Formula; Space group; System; Theory; Result
Ba2CdTeO6; R-3; (0001)-plane biaxial strain: +2.4%; PBEsol; "softest optical mode frequency at q = 0 (negative if unstable) 82.28 cm⁻¹; mean electronic dielectric constant ε∞ 4.834; isotropically averaged refractive index n(λ → ∞) 2.199"
Ca2Zn2AsS2Cl; Imm2; -; PBEsol; softest optical mode frequency at q = 0 (negative if unstable) -136.1 cm⁻¹
Hf3Ni6Zn2Ga; Immm; -; PBEsol; softest optical mode frequency at q = 0 (negative if unstable) 47.24 cm⁻¹
lithium indium bismuth telluride (Li2InBiTe4); P2/m; -; PBEsol; softest optical mode frequency at q = 0 (negative if unstable) 30.84 cm⁻¹
lithium indium yttrium selenide (Li2InYSe4); P2/m; -; r2SCAN; softest optical mode frequency at q = 0 (negative if unstable) 59.71 cm⁻¹
CdPbS2; R3m; on the lattice of CdHgS2; PBEsol; softest optical mode frequency at q = 0 (negative if unstable) -49.42 cm⁻¹
potassium yttrium niobium oxide (KY2NbO6); R3; -; r2SCAN; "softest optical mode frequency at q = 0 (negative if unstable) 98.14 cm⁻¹; mean electronic dielectric constant ε∞ 3.824; isotropically averaged refractive index n(λ → ∞) 1.956; signed birefringence (nε − nω) -0.053"
Ca4Cl3FAt4; I-42m; -; HSE06+D3; softest optical mode frequency at q = 0 (negative if unstable) -59.82 cm⁻¹